formula & space group & case & functional & result \\
\hline
Y3AlN4 & R-3m & - & MACE-MPA-0 (machine-learned potential) & second-order elastic constant C44 94.63 GPa; Hill-averaged Poisson ratio 0.290; polycrystalline longitudinal sound velocity 7.177 km/s; shear sound speed (polycrystalline) 3.901 km/s; ΘD (elastic) 548.8 K \\
YGaAl₄N₆ & Cm, No. 8 & - & PBE & a 17.07 angstrom; b-axis length 3.245 angstrom; unit cell dimension c 5.177 angstrom; ρ 4.061 g cm⁻³; mean NN distance 1.927 angstrom; conventional unit-cell parameter β 90.60 deg \\
Cd₃In₂SnO₈ & Cm, No. 8 & - & SevenNet-l3i5+D3(BJ) (machine-learned potential) & G_VRH 24.82 GPa; Young's modulus (Voigt–Reuss–Hill average) 69.70 GPa; Hill-averaged Poisson ratio 0.404; polycrystalline longitudinal sound velocity 4.827 km/s; shear sound speed (polycrystalline) 1.935 km/s; ΘD (elastic) 267.2 K \\
Ga₃As₂Sb & Imm2, No. 44 & (001) biaxial strain, ε = -0.75% & HSE06@PBE & computed energy band gap 0.83 eV \\